Q: What does HSE06-D3(BJ)//r2SCAN+rVV10 give for the etch step (*O)2SiF2 + HCl(g) → (*O)SiClF2 + *OH (HCl breaking the Si-O back bond) on amorphous SiO2 with 4.1 F per nm² (at the Si that starts bonded to F at 1.56, F at 1.58, O at 1.60 and O at 1.61 Å, whose 1.61 Å bond breaks, 1.45 nm² cell) (remark: r2SCAN+rVV10 missed its lab check on barriers; one patch of a glass that a learned potential made; one site of one small amorphous model; the surface is metastable, as it has a lower form)?
A: The intrinsic activation barrier (referenced to the adsorbed reactants) is 1.53 eV, the TS energy relative to isolated reactants is 1.22 eV, the ΔE‡_rev is 1.03 eV and the overall Ea (max. rise from any state to a later state) is 1.53 eV.